DFT results

Na₄RuH₆ (R3̄c), Re-on-Ru substitution, 1 in every 4 substituted; r²SCAN; total spin moment ms of the cell 1 Bohr magnetons
wurtzite ZnTe (P6₃mc), Fe-on-Zn substitution, 25% Fe doping; WC (remark: doubtful: the moment doesn't fit the electron count, so bands are partly filled on this k-mesh); total spin moment ms of the cell 3.643 Bohr magnetons; maximum local spin moment 3.138 Bohr magnetons
wurtz-stannite Cu₂CdSiS₄, Nb-on-Cd substitution, 1 in every 4 substituted; r²SCAN; total spin moment ms of the cell 1 Bohr magnetons; maximum local spin moment 0.653 Bohr magnetons
SnS2 (R-3m), Rh substituting for Sn (site 2 of 2), 1 in 12; TM; total spin moment ms of the cell 1 Bohr magnetons; maximum local spin moment 0.160 Bohr magnetons
Cd₆S₄SeTe (P3m1), neutral Cd vacancy (site 4 of 6), supercell of 36 atoms; r²SCAN (remark: doubtful); total spin moment ms of the cell 0.241 Bohr magnetons; maximum local spin moment 0.142 Bohr magnetons
SiGe (P6₃mc), vanadium-on-Si substitution (site 1 of 3), 1 in every 18 substituted; LDA (remark: doubtful: the moment doesn't fit the electron count, so bands are partly filled on this k-mesh); total spin moment ms of the cell 1.459 Bohr magnetons; maximum local spin moment 1.413 Bohr magnetons
InAl₃P₂As₂ (P4̄m2), neutral Al vacancy (next to 4 P), supercell of 32 atoms; LDA (remark: doubtful); total spin moment ms of the cell 0.059 Bohr magnetons; maximum local spin moment 0.014 Bohr magnetons
zinc-blende MgSe, Ni-on-Mg substitution, 1 in every 27 substituted; r²SCAN+rVV10; total spin moment ms of the cell 2 Bohr magnetons; maximum local spin moment 1.395 Bohr magnetons